First-principles data

* ZrN in P63/mmc: DFT-PBE (remark: doubtful) average vF 4.580 10⁵ m/s
* AuAg3 in P4/mmm, tetragonal: DFT-r2SCAN (remark: doubtful) average vF 12.13 10⁵ m/s
* Mo2NbNi in Fm-3m, cubic, cell parameters taken from TiNbMo2: DFT-PBEsol (remark: doubtful) average vF 1.999 10⁵ m/s
* MgRh in Pm-3m, cubic, cell parameters taken from RhAl: DFT-r2SCAN (remark: doubtful) average vF 8.312 10⁵ m/s